DFT results

| Crystal | Symmetry | Case | Method | Remark | Result |
|---|---|---|---|---|---|
| Ag3ScCl6 | R-3, No. 148 | - | r²SCAN | - | shear modulus G 10 GPa; elastic modulus 26 GPa |
| Ti3Ge2 | P4/mbm | - | r²SCAN | the magnetic order is undecided | largest atom-resolved magnetic moment 0.40 Bohr magnetons; saturation magnetization 0.00 T; magnitude of the spin polarisation P at the Fermi energy 0.00 %; magnetic energy difference ΔE = E_other − E_FM (lowest-energy other order) -5 meV per magnetic atom |
| Sr16Sc31InO64 | Cm | - | HSE | - | theoretical band-gap energy 4.5 eV |
| MgTi11O20 | Cm | (010) surface | r2SCAN+U | - | ΔE_H* (anion site) 0.38 eV |
| Ga4SnAs2Te | I-42m, No. 121 | - | r2SCAN+rVV10 | - | enthalpy of formation -0.3 eV atom⁻¹ |
| Ba2PrGaS5 | Ima2, No. 46 | (121) face | r²SCAN | - | surface energy σ 0.6 J/m^2 |
| Zn(IO3)2·2H2O | P-1, No. 2 | - | DD-r2SCANH with spin-orbit coupling | - | DD-r2SCANH minimum direct gap minus fundamental gap 0.36 eV |
| Mg3InGaO6 | R3m, No. 160 | (11-26) face | r²SCAN | - | surface energy σ 1.5 J/m^2 |